formula & space group & system & theory & remark & energy of substitution [eV] \\
\hline
Sc₂Zn₃In₃ & Pmmm & Lu_Sc defect, 1 in 8 & r²SCAN+SOC & - & 0.1 \\
TaCo₂Al & Fm3̄m & Ni_Co defect, 1 in 16 & r2SCAN meta-GGA & - & 0.1 \\
MgCd₂S₂Te & P3m1 & As_S defect (next to 1 Cd and 3 Mg), 1 in 18 & DFT (PBEsol) & doubtful & 2.2 \\
NbAs₂ & C2/m & Ni_As defect (8-fold site), 1 in 24 & MACE-MPA-0 (machine-learned potential) & - & 2.2 \\
tetragonal SrCuO₂ & - & Mo_Sr defect, 1 in 8 & HSE06 hybrid DFT & doubtful: it includes the strain energy of another functional's geometry & 2.3 \\
Rb5AgAs2 & R-3m & Sn substituting for As, 1 in 8 & PET-OMat-S (machine-learned potential) & - & 1.1 \\
Cu₂HgSiSe₂Te₂ & Fmm2 & In_Hg defect, 1 in 4 & MACE-MPA-0 (machine-learned potential) & - & -0.2 \\
Sr₂Au₄Al₃Ge & P4̄m2 & Ga_Ge defect, 1 in 4 & HSE06 hybrid DFT & - & -0.4 \\
Sc₂PdCuAl₄ & Amm2 & Ti_Sc defect (next to 10 Al and 3 Cu), 1 in 8 & r2SCAN meta-GGA & - & 0.9 \\
Hf₂SnGeO₈ & Pm & Ga_Sn defect, 1 in 4 & r²SCAN+D3(BJ)-ATM & - & 1.7 \\
HfSnTe₄ & P3m1 & In_Sn defect, 1 in 4 & rev-vdW-DF2 & - & 0.0 \\
Pt₄Ni₃Al₂ & C2/m & Pd_Pt defect (next to 4 Al, 4 Ni and 4 Pt), 1 in 16 & SevenNet-0 (machine-learned potential) & - & 0.1 \\
KF & Pm3̄m & Br_F defect, 1 in 16 & r2SCAN meta-GGA & - & 3.0 \\
TeO₃ & R3̄c & Sn_Te defect, 1 in 8 & PET-OMat-S+D3(BJ) (machine-learned potential) & - & 1.2 \\
Cu2ZnSnSe4 & I-42m & W substituting for Sn, 1 in 4 & r²SCAN+D3(BJ)-ATM & doubtful: it includes the strain energy of another functional's geometry & 1.8 \\
Ti₃MoRuCo & P4mm & Fe_Mo defect, 1 in 4 & r2SCAN meta-GGA & - & -0.3 \\
NbFe4Rh & F-43m & Mn substituting for Nb, 1 in 4 & PET-OMat-S (machine-learned potential) & - & 1.3 \\
BaAg₂Bi₂ & P1̄ & Pb_Ag defect (6-fold site), 1 in 12 & r2SCAN meta-GGA & - & 0.4 \\
Sr₂Zn₂As₃ & C2/m & Hg_Zn defect (site 1 of 2), 1 in 12 & optB88-vdW & doubtful: it includes the strain energy of another functional's geometry & 0.3 \\
TaCo4Al3 & I4/mmm & Zn substituting for Al (site 2 of 2), 1 in 12 & SevenNet-l3i5 (machine-learned potential) & - & 1.1 \\
AlB2-type HfB₂ & - & Zr_Hf defect, 1 in 8 & LDA+SOC & - & 0.0 \\
LiNbO3-type LiTaO₃ & - & As_Li defect, 1 in 8 & TM & doubtful: it includes the strain energy of another functional's geometry & 5.8 \\
La₂Ag₂O₅ & C2/m & Hg_Ag defect, 1 in 8 & r²SCAN+D3(BJ)-ATM+SOC & doubtful: it includes the strain energy of another functional's geometry & -0.1 \\
Ba2Au4Ga3Sb & P-4m2 & Sn substituting for Sb, 1 in 4 & N12 & doubtful: it includes the strain energy of another functional's geometry & -0.1 \\